First-principles data

Q: What does r²SCAN give for CsPF6 [#148]?
A: The volume is 16.1 Å³/atom.

Task: estimate the r2SCAN+U result for YCo2CmO6 [#26].
Answer: field gradient Vzz (Y) -6.42 ×10²¹ V/m², field gradient's asymmetry (Y) 0.14, field gradient Vzz (Co) 1.82 ×10²¹ V/m², field gradient's asymmetry (Co) 0.88, quadrupole coupling size (Co) 18.5 MHz and highest NQR line (Co) 3.64 MHz

Q: What does r2SCAN+rVV10 give for NiLuCsSe3 [#11]?
A: The energy of formation is -1.38 eV/atom.

Q: What does r²SCAN give for Zn3ReZr4 [#123]?
A: The unscreened plasma energy of free electrons is 2.85 eV, the least unscreened plasma energy over polarisations is 1.77 eV, the lowest plasmon is 15.56 eV, the sunlight absorbed by an opaque piece is 47 %, the daylight through a 10 nm film is 20 % and the width of hyperbolic range is 0.00 eV.

Q: What does r2SCAN+rVV10 shifted to the HSE06 gap give for Mg2ZnCl6 [P-31m]?
A: The refractive index at 589 nm (across c) is 1.79 and the refractive index at 589 nm (along c) is 1.76.

Q: What does r²SCAN give for Rh2GeSb [Pmn21]?
A: The electrons per atom (filled shells, Sb 5s) is 1.5, the band centre from the Fermi level (filled shells, Sb 5s) is -10.30 eV, the electrons per atom (filled shells, Sb 5p) is 3.1 and the band centre from the Fermi level (filled shells, Sb 5p) is -4.30 eV.

Task: estimate the r²SCAN result for Sn4Pd3NiLa2 [#115].
Answer: density 8.44 g/cm³

Q: What does HSE give for WBaO4 [#141]?
A: The calculated least direct gap is 6.12 eV, the calculated band gap with spin-orbit coupling is 6.09 eV and the calculated least direct gap with spin-orbit coupling is 6.12 eV.

Q: What does HSE give for RaTa6O16 [Amm2]?
A: The calculated least direct gap is 4.41 eV, the calculated band gap with spin-orbit coupling is 3.65 eV and the calculated least direct gap with spin-orbit coupling is 4.39 eV.

Task: estimate the r²SCAN result for GaAuPd2Sc4 [#166] (remark: metallic, and in good metals electrons carry most of the heat).
Answer: bulk over shear modulus 2.89, longitudinal sound speed 4.66 km/s, transverse sound speed 2.26 km/s, mean sound speed 2.54 km/s, Debye temperature 286 K and minimum lattice thermal conductivity 0.73 W/(m K)

Q: What does r²SCAN give for ordered Hf0.5Zr0.5Zn [#123] (remark: metallic, and in good metals electrons carry most of the heat)?
A: The electronic thermal conductivity by Wiedemann Franz at 300 K is 31 W/(m K), the bulk over shear modulus is 2.19, the longitudinal sound speed is 4.57 km/s, the transverse sound speed is 2.43 km/s, the mean sound speed is 2.72 km/s, the Debye temperature is 309 K and the minimum lattice thermal conductivity is 0.77 W/(m K).

Task: estimate the r2SCAN + SOC result for WLaO4Cl [#62].
Answer: valence spin splitting 0.00 meV, valence spin splitting coefficient α 0.00 eV Å, conduction spin splitting 0.00 meV and conduction spin splitting coefficient α 0.00 eV Å

Task: estimate the r2SCAN+rVV10 result for C11H14N2O5 [P-1].
Answer: nearest neighbours (H–O) 1.00 Å, nearest neighbours (H–N) 1.02 Å, nearest neighbours (C–H) 1.08 Å, nearest neighbours (O–N) 1.22 Å, nearest neighbours (C–O) 1.35 Å and nearest neighbours (C–C) 1.39 Å

Task: estimate the r2SCAN shifted to the HSE06 gap result for IrRb3F6 [#12].
Answer: onset of direct absorption at 1 per μm 4.85 eV, calculated onset above band gap 0.20 eV, onset of direct absorption at 10 per μm 8.86 eV, direct absorption at 589 nm 0.00 per μm and efficiency of an ideal solar cell 0.5 μm thick by direct absorption 0.0 %

Task: estimate the r2SCAN+U result for WCaF5 [#14].
Answer: electron mass (along c) 0.43 m_e, electron mass (normal to the bc plane) 0.82 m_e and electron mass (along b) 0.83 m_e

Task: estimate the r2SCAN+rVV10 result for AuRbCsI [#160].
Answer: energy above hull 98 meV/atom, cohesive energy 2.65 eV/atom, density 4.76 g/cm³ and formation energy with spin-orbit coupling -0.894 eV/atom